Computed values

K$_2$TlInCl$_8$ (space group I-4), under 1 GPa pressure
functional: DFT (PBEsol)
atomic volume: 28.1 Å³ per atom

Ba$_4$SrAu$_2$S$_2$O$_6$ (space group C2/m)
functional: MACE-MPA-0 (machine-learned potential)
atomic volume: 21.5 Å³ per atom

SrTiPt$_2$Ga (space group I-4m2)
functional: DFT (r2SCAN)
DOS within ~0.2 eV of E$_F$: 0.935 states/eV per atom

ReAlSi (space group I4mm)
functional: DFT (r2SCAN)
frequency of the lowest Γ-point optical mode (negative values denote imaginary frequencies): 264.2 1/cm
lattice thermal conductivity at 300 K, averaged over x, y and z: 24.56 W/m·K
phonon thermal conductivity perpendicular to the c-axis at 300 K: 25.21 W/m·K
lattice contribution to the c-axis thermal conductivity at 300 K: 23.25 W/m·K
mean phonon thermal conductivity κ$_{ph}$ at 300 K, excluding phonon-isotope scattering: 24.87 W/m·K

CsInBr$_2$ (space group R-3m), under biaxial strain of +1.5% in the (0001) plane
functional: B1WC
atomic volume: 40.7 Å³ per atom

YScAl$_2$N$_4$ (space group P2/m)
functional: PET-MAD-S 1.6 (machine-learned potential)
isotropic shear modulus μ (Hill approximation): 136.6 GPa
Young's modulus (Voigt–Reuss–Hill average): 334.7 GPa
Voigt-Reuss-Hill Poisson ratio ν$_{VRH}$: 0.225
isotropic aggregate V$_P$: 8.973 km s⁻¹
S-wave velocity of the polycrystalline material: 5.347 km s⁻¹
Θ$_D$ (elastic): 802.4 K

Pb2VO4 (space group I4/mmm)
functional: DFT (PBEsol)
net spin moment: 0.14 Bohr magnetons per atom

Ra$_2$AsI (space group R-3m), -3% [11-20] uniaxial strain, lateral dimensions fixed
functional: hybrid DFT (HSE06)
theoretical E$_g$ (direct): 1.806 eV